Computed values

r²SCAN+rVV10 run on AlI4Na(010) (Pnma, no. 62), half a plane of I termination above NaAlI2, from the bulk band edges finished: E_vac − E_VBM = 6.8 eV
r²SCAN+rVV10 run on Ba2GaTe5Y(100) (Cmc21, no. 36), half a plane of Ba2GaTe5Y termination above Ba2GaTe5Y finished: calculated surface gap = 0.70 eV
r2SCAN run on GdxY1−xNbO4 (x = 0.375) (C2/c, no. 15), random substitutional alloy finished: volume = 12 Å³ per atom
HSE06 run on Ca2F8Si(001) (C2/m, no. 12), Ca termination above 3 F, from the bulk band edges finished: conduction band minimum below the vacuum level = -0.9 eV